{"compound": "Ga vacancy near the interface of SiO2 on the polar faces of GaN", "system": "6.0 Å into the GaN from interface 1 (Ga-face (0001) GaN against SiO2), site bonded to 4 N", "method": "HSE", "remark": "one site in one model; the defect moves or rebonds away from this site; not converged with the cell's size; an unsure charge correction; this method missed its lab check", "transition level above valence band of amorphous SiO2 (+3/0) [eV]": 2.12, "transition level below conduction band of amorphous SiO2 (+3/0) [eV]": 5.35}
{"compound": "the reaction Si(CH3)3* → Si(CH3)2* + CH3* on Co(0001)", "method": "rev-vdW-DF2", "remark": "not checked against measurements", "reaction energy (each species adsorbed separately) [eV]": -0.15}
{"compound": "ZrSiO4", "space_group": "I41/amd", "system": "Y on Zr's site next to Y on Zr's site, in its lowest form at each charge", "method": "HSE", "remark": "the supercell may bias an open shell's anisotropy; not checked against measurements", "slope of the formation energy with tensile biaxial strain in the (001) plane (charge -1, Fermi level at the valence band top) [meV/%]": -326, "slope of the formation energy with tensile strain under uniaxial stress along [100] (charge -1, Fermi level at the valence band top, minimum over orientations) [meV/%]": -173, "slope of the formation energy with tensile strain under uniaxial stress along [100] (charge -1, Fermi level at the valence band top, maximum over orientations) [meV/%]": -139}
{"compound": "a single Au adatom at a B step (with a triangular microfacet) of Re(0001)", "method": "RPBE", "remark": "the same calculation in r2SCAN+rVV10 missed its lab check on metal adatoms", "adsorption energy at the step's foot, from the free atom (negative if bound) [eV]": -3.111}